Calculated properties

crystal; case; method; remark; energy with respect to 0.5 SrTiO3 + 0.5 CaZrO3 in their perovskite phases [meV per formula unit]
a (110) superlattice of perovskite SrTiO3 and CaZrO3; 1 and 1 cation planes in turn, stress-free; HSE06 on r2SCAN+rVV10 geometries; not checked against measurements; 90.2